First-principles data

formula, case, theory, remark, result
C_i near the a-Al2O3/a-InGa3Zn2O8 interface, "0.8 Å into the amorphous InGa3Zn2O8 from interface 2, bonded to 1 Ga + 2 O at charge +2, bonded to 1 Ga + 1 In + 1 O at charge 0", HISS, one site in one model; one charge is only metastable; the glass itself may hold the carrier; includes a wider rearrangement of the stack; the same calculation in HSE06 missed its lab check, (+2/+1) charge transition level above the a-InGa3Zn2O8 VBM 4.72 eV; (+2/0) charge transition level above the a-InGa3Zn2O8 VBM 4.14 eV
(101) face of α-cristobalite SiO2 carrying 4.9 F per nm² and then 1.2 added HF per nm², "recoil ejection of H2O from the surface, H2O with no covalent bonds to the surface and its O 0.46 Å below the highest atom, kicked as a whole along the outward normal with 0.2623 eV, 1.63 nm² cell, 0 K, single trajectory", r2SCAN molecular dynamics, "may be off, as the trajectory didn't conserve energy well", maximum restoring force on H2O 0.09 eV/Å; Δz of H2O at F_max 0.80 angstrom; off-normal angle of the H2O trajectory as it gets clear of the surface 4 deg; in-plane translational energy of H2O on leaving the surface 0.00 eV; rovibrational kinetic energy of H2O as it clears the surface 0.01 eV; slab KE as the H2O fragment clears the surface 0.11 eV
a free-standing (010) film of 6 cation layers cut from polar orthorhombic (Pca21) ZrO2, "polar axis c, with 4 H2O taken up on each face per 27 Å² cell", LDA on r2SCAN+rVV10 geometries, the same calculation in r2SCAN+rVV10 missed its lab check; the bare film is only metastable, ΔE_ads per H2O vs. the bare slab (exothermic if negative) -1.557 eV
non-crystalline In–Ga–Zn oxide with [In]:[Ga]:[Zn] = 5:1:6, "Zn atom (bonded to 5 O; 3.85 Å from the defect) at interstitial H (charge -1; as a hydroxyl; nearest metals Zn at 2.6 Å, In at 2.7 Å, Ga at 2.8 Å, In at 2.9 Å and In at 2.9 Å)", HSE06 on r2SCAN geometries, "such values missed their lab check; a learned potential made the glass; it may ionize in a larger cell; metals trap two of the electrons, and in HSE06 such forms are almost never as stable as charge +1", ⁶⁷Zn NQCC (C_Q) 22.2 MHz